Computed values

| crystal | system | theory | remark | result |
|---|---|---|---|---|
| adsorbate-free Al(111) | B atom (bonded to 3 Cl, and to Al of the surface) of intact adsorbed BCl3, adsorbate coverage of 0.91 per nm² | r²SCAN+rVV10 | - | shortest B-Cl bond distance 1.80 Å; B-Cl bond length (max) 1.95 Å; d(B–Al_surf) 2.22 Å; z coordinate relative to the highest non-hydrogen atom of the slab without adsorbate 2.3 Å |
| pristine monoclinic HfO2(001) | B atom (in BCl2; bonded to 2 Cl, and to 2 O of the surface) of reacted BCl3 (split into BCl2 (on Hf and O) and Cl (on Hf)), adsorbate coverage of 0.95 per nm² | r²SCAN+rVV10 | the surface is metastable, as it has a lower form; other products may be lower | shortest B-Cl bond distance 1.91 Å; B-Cl bond length (max) 2.05 Å; minimum B–O bond distance to the substrate 1.40 Å; maximum B–O bond distance to the substrate 1.41 Å; z coordinate relative to the highest non-hydrogen atom of the slab without adsorbate 0.4 Å |
| amorphous SiO2 with 4.1 F per nm² | B atom (in BCl2; bonded to 2 Cl, and to O of the surface) of reacted BCl3 (split into BCl2 (on O) and Cl (on Si)), coverage 0.69 per nm² | r²SCAN+rVV10 | one small patch, and a learned potential made the glass; the surface is metastable, as it has a lower form; other products may be lower | shortest B-Cl bond distance 1.74 Å; B-Cl bond length (max) 1.77 Å; d(B–O_surf) 1.34 Å; z coordinate relative to the highest non-hydrogen atom of the slab without adsorbate 0.3 Å |
| bare Ir(111) | B atom (in BCl2; bonded to 2 Cl, and to 2 Ir of the surface) of the adsorbed product of the step BCl3 → BCl2* + Cl*, coverage 0.98 per nm² | r²SCAN+rVV10 | the product may have lower forms | shortest B-Cl bond distance 1.79 Å; B-Cl bond length (max) 1.93 Å; minimum B–Ir bond distance to the substrate 2.13 Å; maximum B–Ir bond distance to the substrate 2.14 Å; z coordinate relative to the highest non-hydrogen atom of the slab without adsorbate 1.7 Å |